First-principles data

Compound  Space group  Method  net magnetization [μ_B/atom]
tetragonal CoPTa$_4$  P4/mcc  PBE  0.00
SnSiMoO6  R3  MS2  0.22